| compound | method | remark | bond dissociation energy at 0 K [eV] |
|---|---|---|---|
| the gas-phase dissociation BCl2(SMe) → BCl2 + SMe | r2SCAN-D4//ωB97X-D3(BJ) | not checked against measurements | 4.22 |